At the LDA level, cation-anion co-doped m-Hf$_{0.5}$Zr$_{0.5}$O$_2$ (P21/c), La on 3.12% of cation sites, H on 1.56% of anion sites (zero external stress, random alloy modelled by one Zr$_{16}$Hf$_{15}$LaO$_{63}$H SQS) shows a mean static permittivity (at fixed strain) of 18.8, a lowest principal static permittivity (at fixed strain) of 15.4, a middle principal static permittivity (at fixed strain) of 19.5 and a highest principal static permittivity (at fixed strain) of 21.4.
According to r2SCAN+rVV10 with PBEsol's Born charges and ε∞, a rock-salt CaO supercell with 1 of its 16 Ca atoms replaced by Be (single-domain R3m phase at 0 K, strain fixed at the stress-free geometry, pseudocubic a ≤ b ≤ c) (remark: this method missed its lab check) has a mean static permittivity of 13.3, a static permittivity along a of 13.3, a static permittivity along b of 13.3 and a static permittivity along c of 13.3.
At the HSE06 level, polar o-Hf$_{0.5}$Zr$_{0.5}$O$_2$ co-doped on the cation sublattice with Zn (3.12%) and W (3.12%) (zero external stress, random alloy modelled by one Hf$_{15}$Zr$_{15}$ZnWO$_{64}$ SQS) shows a mean static permittivity (at fixed strain) of 24.0, a static permittivity along the long axis a (at fixed strain) of 20.5, a static permittivity along b (at fixed strain) of 25.9 and a static permittivity along the polar axis c (at fixed strain) of 25.7.
At the PBEsol level, LaLuO$_3$ perovskite (monodomain epitaxial (111) film, misfit strain +2%, P21/c symmetry, a ≤ b ≤ c in pseudocubic notation, at 0 K and constant strain) (remark: not checked against measurements) shows a mean static permittivity of 31.9, a static permittivity normal to the film of 33.2, a static permittivity along a of 29.3, a static permittivity along b of 29.3 and a static permittivity along c of 37.3.
At the PBEsol level, HfO$_2$:(Al,H) in the polar Pca2₁ phase, 3.12% cation-site Al and 1.56% anion-site H (zero external stress, random alloy modelled by one Hf$_{31}$AlO$_{63}$H SQS) shows a mean static permittivity (at fixed strain) of 22.3, a static permittivity along the long axis a (at fixed strain) of 19.7, a static permittivity along b (at fixed strain) of 24.7 and a static permittivity along the polar axis c (at fixed strain) of 22.6.
According to PBEsol, a BaTiO$_3$/BaSnO$_3$ superlattice (perovskite structure, (110) orientation) (1/1 stacking of cation planes, stress-free, space group P4mm, pseudocubic axes a ≤ b, single domain, 0 K, fixed strain) (remark: the same calculation in r2SCAN+rVV10 missed its lab check) has a mean static permittivity of 29.0, a static permittivity normal to the layers of 32.6, a static permittivity along a of 32.6, a static permittivity along b of 32.6 and a static permittivity along c of 21.8.
According to HSE06, cation-anion co-doped m-ZrO$_2$ (P21/c), La on 6.25% of cation sites, Cl on 3.12% of anion sites (zero external stress, random alloy modelled by one Zr$_{30}$La$_2$O$_{62}$Cl$_2$ SQS) has a mean static permittivity (at fixed strain) of 20.8, a lowest principal static permittivity (at fixed strain) of 17.8, a middle principal static permittivity (at fixed strain) of 21.9 and a highest principal static permittivity (at fixed strain) of 22.8.
According to PBEsol, ZrO$_2$:(Al,H) in the polar Pca2₁ phase, 3.12% cation-site Al and 1.56% anion-site H (zero external stress, random alloy modelled by one Zr$_{31}$AlO$_{63}$H SQS) has a mean static permittivity (at fixed strain) of 26.3, a static permittivity along the long axis a (at fixed strain) of 22.2, a static permittivity along b (at fixed strain) of 28.7 and a static permittivity along the polar axis c (at fixed strain) of 27.9.
At the r2SCAN level, Na-doped tetragonal (P42/nmc) ZrO$_2$ with Na on 6.25% of cation sites and compensating vacancies on 4.69% of O sites (zero external stress, random alloy modelled by one Zr$_{30}$Na$_2$O$_{61}$ SQS) (remark: the same calculation in r2SCAN+rVV10 missed its lab check; the tetragonal cell is distorted, and is tetragonal only on average) shows a mean static permittivity (at fixed strain) of 35.8, a lowest principal static permittivity (at fixed strain) of 22.9, a middle principal static permittivity (at fixed strain) of 35.9 and a highest principal static permittivity (at fixed strain) of 48.6.
At the r2SCAN+rVV10 level, Al-doped tetragonal (P42/nmc) ZrO$_2$ with Al on 12.5% of cation sites and compensating vacancies on 3.12% of O sites (film constrained in plane to the (001) net of the polar phase, biaxially strained by 0%, own lowest-energy orientation, alloy modeled by one Zr$_{28}$Al$_4$O$_{62}$ SQS) (remark: this method missed its lab check; the tetragonal cell is distorted, and is tetragonal only on average) shows a mean static permittivity (at fixed strain) of 27.5, a static permittivity normal to the film (at fixed strain, with its fourfold axis in the film's plane) of 31.2, a lowest principal static permittivity (at fixed strain) of 21.4, a middle principal static permittivity (at fixed strain) of 28.4 and a highest principal static permittivity (at fixed strain) of 32.6.
At the PBEsol level, t-phase ZrO$_2$ (space group P42/nmc) with 3.12 cation% La and 3.12 cation% V (zero external stress, random alloy modelled by one Zr$_{30}$LaVO$_{64}$ SQS) (remark: the same calculation in r2SCAN+rVV10 missed its lab check) shows a mean static permittivity (at fixed strain) of 45.0, a lowest principal static permittivity (at fixed strain) of 22.6, a middle principal static permittivity (at fixed strain) of 54.3 and a highest principal static permittivity (at fixed strain) of 58.1.
According to r2SCAN+rVV10, polar o-ZrO$_2$ co-doped on the cation sublattice with Ba (6.25%) and Ta (12.5%) (zero external stress, random alloy modelled by one Zr$_{26}$Ta$_4$Ba$_2$O$_{64}$ SQS) has a mean static permittivity (at fixed strain) of 27.4, a static permittivity along the long axis a (at fixed strain) of 24.0, a static permittivity along b (at fixed strain) of 29.9 and a static permittivity along the polar axis c (at fixed strain) of 28.2.
At the PBEsol level, a (001)-stacked superlattice of MgO and ZnO, both in the sodium chloride structure (3/1 stacking of cation planes, stress-free, space group P4/mmm, pseudocubic axes a ≤ b, single domain, 0 K, fixed strain) (remark: not checked against measurements; r2SCAN+rVV10 misses the rise in permittivity seen in real (Be,Mg)O films) shows a mean static permittivity of 12.8, a static permittivity normal to the layers of 12.4, a static permittivity along a of 13.1, a static permittivity along b of 13.1 and a static permittivity along c of 12.4.
According to r2SCAN, tetragonal (P42/nmc) ZrO$_2$ doped with 6.25 at.% Sn (cation basis) (film constrained in plane to the (111) net of the polar phase, biaxially strained by 0%, own lowest-energy orientation, alloy modeled by one Zr$_{30}$Sn$_2$O$_{64}$ SQS) (remark: the same calculation in r2SCAN+rVV10 missed its lab check) has a mean static permittivity (at fixed strain) of 62.3, a static permittivity normal to the film (at fixed strain, with its fourfold axis at about 55° to the film's normal) of 66.5, a lowest principal static permittivity (at fixed strain) of 18.0, a middle principal static permittivity (at fixed strain) of 77.3 and a highest principal static permittivity (at fixed strain) of 91.5.
According to r2SCAN+rVV10, Mg-doped polar orthorhombic Hf$_{0.75}$Zr$_{0.25}$O$_2$ (Pca2₁) with Mg on 3.12% of cation sites and charge-compensating vacancies on 1.56% of O sites (zero external stress, random alloy modelled by one Hf$_{23}$Zr$_8$MgO$_{63}$ SQS) has a mean static permittivity (at fixed strain) of 21.7, a static permittivity along the long axis a (at fixed strain) of 19.1, a static permittivity along b (at fixed strain) of 23.1 and a static permittivity along the polar axis c (at fixed strain) of 23.0.
At the PBEsol level, anatase TiO2 with 1 Pb for Ti and 2 F for O in 16 formula units (lowest arrangement found, stress-free, space group P-4m2, the ideal anatase cell's axes a ≤ b, single domain at 0 K and fixed strain) (remark: the same calculation in r2SCAN+rVV10 missed its lab check) shows a mean static permittivity of 45.4, a static permittivity along a of 54.0, a static permittivity along b of 54.0 and a static permittivity along c of 28.2.
At the r2SCAN+rVV10 level, polar o-ZrO$_2$ co-doped on the cation sublattice with Ba (3.12%) and Mo (3.12%) (zero external stress, random alloy modelled by one Zr$_{30}$BaMoO$_{64}$ SQS) shows a mean static permittivity (at fixed strain) of 28.5, a static permittivity along the long axis a (at fixed strain) of 23.4, a static permittivity along b (at fixed strain) of 30.7 and a static permittivity along the polar axis c (at fixed strain) of 31.4.
According to r2SCAN, t-phase (P42/nmc) Hf$_{0.5}$Zr$_{0.5}$O$_2$ with Gd and Ti dopants on 6.25% and 3.12% of the cation sites and compensating vacancies on 1.56% of the O sublattice (zero external stress, random alloy modelled by one Zr$_{15}$Hf$_{14}$Gd$_2$TiO$_{63}$ SQS) (remark: the same calculation in r2SCAN+rVV10 missed its lab check) has a mean static permittivity (at fixed strain) of 47.0, a lowest principal static permittivity (at fixed strain) of 21.4, a middle principal static permittivity (at fixed strain) of 54.5 and a highest principal static permittivity (at fixed strain) of 64.9.
At the HSE06 level, tetragonal (P42/nmc) HfO2 with Li on 6.25% of the cation sites and compensating vacancies on 4.69% of the O sites (stress-free, one quasi-random Hf30Li2O61 cell) (remark: the same calculation in r2SCAN+rVV10 missed its lab check; the tetragonal cell is distorted, and is tetragonal only on average) shows a mean static permittivity (at fixed strain) of 28.1, a lowest principal static permittivity (at fixed strain) of 22.2, a middle principal static permittivity (at fixed strain) of 29.3 and a highest principal static permittivity (at fixed strain) of 32.9.
According to PBEsol, gadolinium-doped Hf$_{0.25}$Zr$_{0.75}$O$_2$, monoclinic P21/c polymorph, 6.25% cation-site substitution, 1.56% of O sites vacant as compensation (zero external stress, random alloy modelled by one Zr$_{23}$Hf$_7$Gd$_2$O$_{63}$ SQS) has a mean static permittivity (at fixed strain) of 19.8, a lowest principal static permittivity (at fixed strain) of 16.7, a middle principal static permittivity (at fixed strain) of 20.4 and a highest principal static permittivity (at fixed strain) of 22.2.
At the r2SCAN+rVV10 level, t-phase HfO$_2$ (space group P42/nmc) with 3.12 cation% Y and 3.12 cation% V (zero external stress, random alloy modelled by one Hf$_{30}$YVO$_{64}$ SQS) (remark: this method missed its lab check; the tetragonal cell is distorted, and is tetragonal only on average; the cell is held, and may deform if free; linear only in small fields) shows a mean static permittivity (at fixed strain) of 35.5, a lowest principal static permittivity (at fixed strain) of 19.1, a middle principal static permittivity (at fixed strain) of 38.6 and a highest principal static permittivity (at fixed strain) of 48.8.
At the r2SCAN+rVV10 with PBEsol's Born charges and ε∞ level, an anatase cell of 16 TiO$_2$ units with 1 Y and 1 V occupying Ti positions (lowest in energy of the arrangements tried, relaxed to σ$_{ij}$ = 0, P1 space group, ideal anatase frame with a ≤ b, one domain, fixed-strain response at 0 K) (remark: this method missed its lab check; the cell is polar, so this may be a frozen ferroelectric's response) shows a mean static permittivity of 43.7, a static permittivity along a of 46.2, a static permittivity along b of 56.4 and a static permittivity along c of 28.5.
At the HSE06 level, tetragonal (P42/nmc) HfO2 with Sr on 3.12% of the cation sites, compensating vacancies on 1.56% of the O sites and uncompensated vacancies on 1.56% of the O sites (stress-free, one quasi-random Hf31SrO62 cell) (remark: the same calculation in r2SCAN+rVV10 missed its lab check; the tetragonal cell is distorted, and is tetragonal only on average) shows a mean static permittivity (at fixed strain) of 28.1, a lowest principal static permittivity (at fixed strain) of 21.3, a middle principal static permittivity (at fixed strain) of 30.5 and a highest principal static permittivity (at fixed strain) of 32.5.
According to PBEsol, NaTaO$_3$ perovskite ((001) film at +2% biaxial strain, space group Cm, pseudocubic axes a ≤ b, single domain at 0 K and fixed strain) (remark: the same calculation in r2SCAN+rVV10 missed its lab check; a very soft mode makes the permittivity uncertain normal to the film; the cell is polar, so this may be a frozen ferroelectric's response; the soft mode is very sensitive to the pseudopotentials) has a mean static permittivity of 237, a static permittivity normal to the film of 83.7, a static permittivity along a of 164, a static permittivity along b of 463 and a static permittivity along c of 83.7.
According to PBEsol, perovskite BaZrO3 with 1 Mg for Zr and 1 W for Zr in 8 formula units (lowest arrangement found, stress-free, space group C2/m, pseudocubic axes a ≤ b ≤ c, single domain at 0 K and fixed strain) (remark: the same calculation in r2SCAN+rVV10 missed its lab check) has a mean static permittivity of 103, a static permittivity along a of 130, a static permittivity along b of 130 and a static permittivity along c of 50.9.
According to PBEsol, polar orthorhombic (Pca21) ZrO2 with Ge on 6.25% of the cation sites and Ce on 6.25% of the cation sites (stress-free, one quasi-random Zr28Ge2Ce2O64 cell) (remark: linear only in small fields) has a mean static permittivity (at fixed strain) of 31.6, a static permittivity along the long axis a (at fixed strain) of 23.3, a static permittivity along b (at fixed strain) of 32.9 and a static permittivity along the polar axis c (at fixed strain) of 38.6.
At the r2SCAN+rVV10 with PBEsol's Born charges and ε∞ level, Zr-site-substituted BaZrO$_3$ in the perovskite structure (6 Hf per 8 f.u.) (one SQS supercell relaxed to zero stress, P4/mmm symmetry, a$_{pc}$ ≤ b$_{pc}$ ≤ c$_{pc}$, monodomain, fixed-strain response at T = 0 K) (remark: this method missed its lab check) shows a mean static permittivity of 37.8, a static permittivity along a of 37.8, a static permittivity along b of 37.8 and a static permittivity along c of 37.9.
According to r2SCAN+rVV10 with PBEsol's Born charges and ε∞, TiO$_2$ (anatase, 16 f.u.) with In on 1 of the Ti sites and 1 Li in interstitial positions (lowest-energy configuration located, no residual stress, space group Pm, ideal anatase a ≤ b, single domain, 0 K, constant-strain (clamped) conditions) (remark: this method missed its lab check; a very soft mode makes the permittivity uncertain along one axis; functionals disagree over twofold along one direction; functionals give different space groups; the cell is polar, so this may be a frozen ferroelectric's response) has a mean static permittivity of 152, a static permittivity along a of 81.2, a static permittivity along b of 350 and a static permittivity along c of 26.4.
According to LDA, Hf$_{0.5}$Zr$_{0.5}$O$_2$:(Sc,F) in the polar Pca2₁ phase, 3.12% cation-site Sc and 1.56% anion-site F (zero external stress, random alloy modelled by one Zr$_{16}$Hf$_{15}$ScO$_{63}$F SQS) has a mean static permittivity (at fixed strain) of 22.5, a static permittivity along the long axis a (at fixed strain) of 19.9, a static permittivity along b (at fixed strain) of 24.5 and a static permittivity along the polar axis c (at fixed strain) of 23.1.
According to PBEsol, Zn/Ta-substituted SrHfO$_3$ in the perovskite structure (1 Hf-site Zn and 2 Hf-site Ta per 8 f.u.) (lowest-energy configuration found, zero stress, SG P$\bar{1}$, pseudocubic a ≤ b ≤ c, single-domain, 0 K, strain held fixed) (remark: the same calculation in r2SCAN+rVV10 missed its lab check) has a mean static permittivity of 35.4, a static permittivity along a of 34.8, a static permittivity along b of 36.6 and a static permittivity along c of 34.6.
According to PBEsol, perovskite GdScO3 ((111) film at 0% biaxial strain, space group P21/c, pseudocubic axes a ≤ b ≤ c, single domain at 0 K and fixed strain) (remark: not checked against measurements; functionals give different space groups) has a mean static permittivity of 29.4, a static permittivity normal to the film of 27.4, a static permittivity along a of 33.6, a static permittivity along b of 27.4 and a static permittivity along c of 27.4.